Computed values

1. Ag3VO4 (silver orthovanadate) [C2/c, monoclinic], +3% biaxial strain in the (001) plane: revTPSS calculated smallest direct gap 1.130 eV
2. MgScGaO4 [R3m, rhombohedral], -1.5% biaxial strain in the (0001) plane: WC calculated smallest direct gap 3.304 eV
3. ZnSiO3 (zinc metasilicate) [R-3, rhombohedral], on the lattice of ZnGeO3: HSE06@PBE calculated smallest direct gap 4.307 eV
4. InCu7O4 [P2/m], -1.5% biaxial strain in the (100) plane: PBE0 calculated smallest direct gap 2.504 eV
5. Na2S [Pnma]: HSE03 calculated smallest direct gap 3.038 eV
6. SnO (tin(II) oxide) [Pnma, orthorhombic]: rev-vdW-DF2 (remark: doubtful) calculated smallest direct gap 2.156 eV [experiment: SnO (P4/nmm): smallest direct gap = 2.5 eV]
7. Mg3ZnO4 [Cmmm, orthorhombic], +2.4% biaxial strain in the (001) plane: HSE06+D3(BJ)-ATM calculated smallest direct gap 4.978 eV
8. PbTiO3 (lead(II) titanate) [Amm2, orthorhombic]: r2SCAN meta-GGA calculated smallest direct gap 2.600 eV